DFT results

gallium antimonide [No. 216], intrinsic stacking fault on (111); PBEsol on r2SCAN geometries; fault energy per unit area 45.9 mJ/m²